DFT results

At the r²SCAN level, Zr7C2 [No. 194] shows a formation energy per atom of -0.38 eV/atom.
At the r2SCAN+U level, MoOF [No. 31] shows a formation energy per atom of -2.27 eV/atom.
At the r²SCAN level, CrMoTaC [No. 14] shows a formation energy per atom of 0.04 eV/atom.
At the r²SCAN level, MgRu5 [Pbcm] shows a formation energy per atom of 0.04 eV/atom.
At the r²SCAN level, WCrCoCaSe6 [No. 1] shows a formation energy per atom of -0.86 eV/atom.
According to r2SCAN+U+rVV10, CuSiF6·4H2O [No. 14] has a formation energy per atom of -1.85 eV/atom.
According to r²SCAN, NdZr3Ta2 [Pmm2] has a formation energy per atom of 0.07 eV/atom.
According to r²SCAN, LaMn3C [R-3m] has a formation energy per atom of 0.18 eV/atom.
According to r2SCAN+rVV10, Bi3Ni3Ti2 [No. 43] has a formation energy per atom of -0.25 eV/atom.
According to r²SCAN, Fe5Y [No. 107] has a formation energy per atom of 0.07 eV/atom.
At the r²SCAN level, CsMnIrH6 [P6322] shows a formation energy per atom of -0.31 eV/atom.
According to r2SCAN+U, Ti2CuO5 [No. 15] has a formation energy per atom of -2.62 eV/atom.
According to HSE06, α-NbO2 [No. 88] has a formation energy per atom of -2.65 eV/atom. In experiments on NbO2 (I41/a), the formation enthalpy is -799 kJ/mol (298 K).
According to r2SCAN+rVV10, NiN2O2F4 [Pnnm] has a formation energy per atom of -1.10 eV/atom.
At the r2SCAN+rVV10 level, Y3O4 [No. 14] shows a formation energy per atom of -3.68 eV/atom.
At the r2SCAN+U level, ZnNiRuO4 [P4122] shows a formation energy per atom of -1.38 eV/atom.